According to HSE, LaCN2F (Cmcm, No. 63) has a calculated electronic band gap of 3.95 eV. According to r2SCAN-L, MoRuCu (I4mm, No. 107) (at the lattice parameters of TaRuCu) has a calculated electronic band gap of 0.00 eV. According to HSE, CsLiHgTe2 (Cmme, No. 67) has a calculated electronic band gap of 2.52 eV. According to HSE, NbAg2Au2 (Cm, No. 8) has a calculated electronic band gap of 0.00 eV. At the DSH level, MgHfSiO5 (Cc, No. 9) (external pressure of 4 GPa) shows a calculated electronic band gap of 8.09 eV. At the v2-sregTM level, FeIr5 (Cmmm) (+2.4% uniaxial strain along [100]) shows a calculated electronic band gap of 0.00 eV. At the HSE level, HfZr2S3Se3 (P3m1, No. 156) shows a calculated electronic band gap of 1.31 eV. At the r2SCAN+rVV10 level, AgHg2AlO4 (I-42m, No. 121) shows a calculated electronic band gap of 0.00 eV. According to HSE, GaAlTe2Se (Cc) has a calculated electronic band gap of 2.35 eV. According to DSH+SOC, Cs2KInCl4 (P2/m, No. 10) has a calculated electronic band gap of 5.49 eV. According to LDA, Sc3GaPb (Pm-3m) has a calculated electronic band gap of 0.00 eV. According to LDA, NbTiMo2 (Imm2, No. 44) has a calculated electronic band gap of 0.00 eV.